Computed values

## ScPtIn (11-21) in P-62m, no. 189
DFT-r2SCAN results
remark: on the ScPt side of (11−21), nearest to Pt and Sc
energy of CH4's fragments side by side in r2SCAN: 0.42 eV

## Ba8SiO6 (001) in I4/mmm, no. 139
DFT-r2SCAN results
remark: on the Ba2O side of (001), C next to Ba, H to O
energy of CH4's fragments side by side in r2SCAN: 0.53 eV

## HfNiP (210) in Pnma, no. 62
DFT-r2SCAN results
remark: on (210), nearest to Hf and Ni
energy of CH4's fragments side by side in r2SCAN: -0.61 eV

## ScCu4Al (111) in F-43m, no. 216
DFT-r2SCAN results
remark: on the Sc side of (111), C next to Sc, H to Cu and Sc
energy of CH4's fragments side by side in r2SCAN: 0.13 eV

## SmIrIn (210) in Pnma, no. 62
DFT-r2SCAN results
remark: on (210), next to Ir and Sm
energy of CH4's fragments side by side in r2SCAN: -0.06 eV

## SrCaSi (001) in Pnma, no. 62
DFT-r2SCAN results
remark: on (001), C next to Ca and Sr, H to Si and Sr
energy of CH4's fragments side by side in r2SCAN: -0.25 eV

## InP in P42/mnm, (100) surface
DFT-r2SCAN results
remark: on (100), nearest to In and P
energy of CH4's fragments side by side in r2SCAN: 1.44 eV

## La6Th2Ru13Os3 (02-21) in R-3m, no. 166
DFT-r2SCAN results
remark: on (02−21), C next to La and Ru, H to Ru and Th
energy of CH4's fragments side by side in r2SCAN: -1.10 eV

## HfZr3Ti5 (10-13) in P-6m2, no. 187
DFT-r2SCAN results
remark: on the ZrTi2 side of (10−13), next to Ti and Zr
energy of CH4's fragments side by side in r2SCAN: -1.43 eV

## orthorhombic zirconium(IV) nitride (100)
DFT-r2SCAN results
remark: on (100), C next to Zr, H to N
energy of CH4's fragments side by side in r2SCAN: -0.62 eV

## strontium oxide (SrO) in P63/mmc, no. 194, (11-212) facet
DFT-r2SCAN results
remark: on (1 1 −2 12), C next to Sr, H to O
energy of CH4's fragments side by side in r2SCAN: -0.06 eV

## Hf6C5O in C2/m, (131) surface
DFT-r2SCAN results
remark: on (131), nearest to C and Hf
energy of CH4's fragments side by side in r2SCAN: 0.45 eV

## ThCo2Si2 in I4/mmm, (001) surface
DFT-r2SCAN results
remark: on the Th side of (001), nearest to Si and Th
energy of CH4's fragments side by side in r2SCAN: 0.16 eV

## La3YRu6Os2 (02-21) in R-3m, no. 166
DFT-r2SCAN results
remark: on (02−21), C next to La and Ru, H to Ru and Y
energy of CH4's fragments side by side in r2SCAN: -1.05 eV

## ThCu4Au (111) in F-43m, no. 216
DFT-r2SCAN results
remark: on the Au side of (111), C next to Th, H to Cu and Th
energy of CH4's fragments side by side in r2SCAN: 0.74 eV

## SrCa2SiO5 (112) in P-4c2, no. 116
DFT-r2SCAN results
remark: on (112), C next to Ca, H to O
energy of CH4's fragments side by side in r2SCAN: 0.47 eV

## ScNiGa2 (010) in Cmcm, no. 63
DFT-r2SCAN results
remark: on (010), nearest to Ga and Sc
energy of CH4's fragments side by side in r2SCAN: 0.47 eV

## CaZn2N2 (0001) in P-3m1, no. 164
DFT-r2SCAN results
remark: on (0001), C next to Zn, H to N
energy of CH4's fragments side by side in r2SCAN: -0.14 eV

## Sc4Ru2ZnGa (100) in P4/mmm, no. 123
DFT-r2SCAN results
remark: on the Sc2RuZn side of (100), next to Ru and Sc
energy of CH4's fragments side by side in r2SCAN: -1.23 eV

## ordered InAs0.5P0.5 (110) in I-42d, no. 122
DFT-r2SCAN results
remark: on (110), nearest to In and P
energy of CH4's fragments side by side in r2SCAN: 0.28 eV

## ordered InAs1.5P1.5 (0001) in R3m, no. 160
DFT-r2SCAN results
remark: on the InP3 side of (0001), nearest to In and P
energy of CH4's fragments side by side in r2SCAN: 0.04 eV

## ScIrGa (210) in Pnma, no. 62
DFT-r2SCAN results
remark: on (210), nearest to Ir
energy of CH4's fragments side by side in r2SCAN: -0.02 eV

## Ba5Bi3 (0001) in P63/mcm, no. 193
DFT-r2SCAN results
remark: on (0001), nearest to Ba
energy of CH4's fragments side by side in r2SCAN: -0.85 eV

## MgIrGa (100) in Pnma, no. 62
DFT-r2SCAN results
remark: on (100), nearest to Ir and Mg
energy of CH4's fragments side by side in r2SCAN: 0.51 eV

## Sc4Ru3Ga (110) in Im-3m, no. 229
DFT-r2SCAN results
remark: on the Sc2RuGa side of (110), next to Ru and Sc
energy of CH4's fragments side by side in r2SCAN: -1.45 eV

## Y2RuIr (001) in Pmma, no. 51
DFT-r2SCAN results
remark: on the first side of (001), C next to Y, H to Ir
energy of CH4's fragments side by side in r2SCAN: -0.21 eV

## NdIr4B4 (100) in P42/n, no. 86
DFT-r2SCAN results
remark: on (100), nearest to Ir
energy of CH4's fragments side by side in r2SCAN: 0.00 eV

## La2MgTiO6 in P21/c, (010) surface
DFT-r2SCAN results
remark: on (010), C next to La and Mg, H to O
energy of CH4's fragments side by side in r2SCAN: 0.37 eV

## NbNi4Cu4InGa6 (110) in P-43m, no. 215
DFT-r2SCAN results
remark: on the NbNi2Cu2InGa2 side of (110), C next to Nb, H to Cu, Nb and Ni
energy of CH4's fragments side by side in r2SCAN: -0.32 eV

## Sc3Hf2Ga3 in P63/mcm, (10-10) surface
DFT-r2SCAN results
remark: on the Sc side of (10−10), C next to Sc, H to Hf and Sc
energy of CH4's fragments side by side in r2SCAN: -1.46 eV

## SrNiIrGaGe (001) in P4/nmm, no. 129
DFT-r2SCAN results
remark: on the Sr side of (001), C next to Sr, H to Ir
energy of CH4's fragments side by side in r2SCAN: 0.21 eV

## Nd3Ni7B2 (0001) in P63/mmc, no. 194
DFT-r2SCAN results
remark: on (0001), nearest to Ni
energy of CH4's fragments side by side in r2SCAN: -0.84 eV